First-principles data

* (0001)-oriented α-Al2O3 with its surface hydroxylated to 15.3 bridging OH per nm², surface O atom (bonded to 2 Al, and to Ru of the adsorbate; accepting an H bond from O; 0.1 Å below the adsorbate-free surface's top heavy atom) beside the adsorbed product of the step O-H* + RuCp2 → O-Ru(C5H5)* + CpH, adsorbed at an areal density of 0.73/nm²: r2SCAN+rVV10 (remark: the product may have lower forms) minimum O–Al bond length 1.77 Å, max. O-Al bond distance 1.84 Å, r(O_surf–Ru_ads) 2.07 Å, accepted H-bond length (H···acceptor, O donor) 2.14 Å